DFT (r2SCAN) predicts that WTa2Si6 (space group C222) has a plasmonic quality −ε1/ε2 at 633 nm of 0.00, a reflectance at 633 nm of 51 % and a transmittance of daylight through a film 10 nm thick of 17 %.
r²SCAN+rVV10 gives Sb4Te3 (space group R-3m) a plasmonic quality −ε1/ε2 at 633 nm of 0.23, a reflectance at 633 nm of 72 % and a contrast of the reflectance between polarisations at 633 nm of 1 points.
DFT (r2SCAN) gives Ni3CoP12 (space group R-3) a plasmonic quality −ε1/ε2 at 633 nm of 0.00, a reflectance at 633 nm of 44 %, a transmittance of daylight through a film 10 nm thick of 20 %, a contrast of the reflectance between polarisations at 633 nm of 1 points, a ratio of the second-greatest to the greatest of the three principal plasma energies of 0.89 and a mean ε2 of the transitions between bands from 800 to 2500 nm of 16.5.
DFT (r2SCAN) predicts that Na2Hg3SnBi4 (space group Cm) has a plasmonic quality −ε1/ε2 at 633 nm of 0.00, a reflectance at 633 nm of 52 %, a transmittance of daylight through a film 10 nm thick of 19 % and a contrast of the reflectance between polarisations at 633 nm of 7 points.
DFT (r2SCAN) predicts that PdHfSi (space group Pnma) has a plasmonic quality −ε1/ε2 at 633 nm of 0.00, a reflectance at 633 nm of 57 %, a transmittance of daylight through a film 10 nm thick of 21 %, a contrast of the reflectance between polarisations at 633 nm of 6 points, a mean ε2 of the transitions between bands from 800 to 2500 nm of 27.9 and a mean absorption of a small sphere in water from 700 to 1350 nm of 3.2 μm² per μm³.
r²SCAN+rVV10 gives scandium difluoride (ScF2) (space group P-3m1) a plasmonic quality −ε1/ε2 at 633 nm of 4.25 and a reflectance at 633 nm of 61 %.
DFT (r2SCAN) gives Bi8Te3 (space group R-3m) a plasmonic quality −ε1/ε2 at 633 nm of 0.22, a reflectance at 633 nm of 72 % and a transmittance of daylight through a film 10 nm thick of 8 %.
r²SCAN+D4 predicts that CdI2-type titanium ditelluride has a plasmonic quality −ε1/ε2 at 633 nm of 0.00, a reflectance at 633 nm of 32 %, a share of sunlight that a flat surface absorbs of 56 % and a transmittance of daylight through a film 10 nm thick of 45 %.